BH₃ on Ir(111) with 1.9 hfac nm⁻² preadsorbed (1.61 nm² cell, hfac: hexafluoroacetylacetonate) was studied in rev-vdW-DF2, where its Bader net charge Q_ads equals 0.10 e, its ΔΦ_ads equals -0.09 eV and its highest harmonic wavenumber of the adsorbate equals 1812 cm^-1.